Task: estimate the r²SCAN result for the (1 1 0) surface of monoclinic HfV2O6 in C2/m, monoclinic (12.9 Å film).
Answer: conduction band minimum below the vacuum level 4.53 eV

Task: estimate the LDA result for the (0 0 1) surface of cubic PtSbAs in P213, cubic (15.6 Å film).
Answer: work function φ 5.15 eV

Q: What does r²SCAN give for Co(Pd) in cubic RuPdP in F-43m, cubic (1 in 8)?
A: The a is 5.534 angstrom, the mean distance between the dopant and its 4 nearest neighbours is 2.270 angstrom and the lattice volume change on a per-atom basis is -1.468 %.

Q: What does LDA give for the (1 0 1) surface of tetragonal LaCr2P2 in I4/mmm, tetragonal (7.1 Å film) (remark: doubtful)?
A: The density of electronic states g(E) within roughly 0.2 eV on either side of the Fermi level is 0.767 states/eV per atom, the spin polarization around the Fermi energy is -5.61 % and the maximum spin magnetic moment on a single atom is 3.026 μB.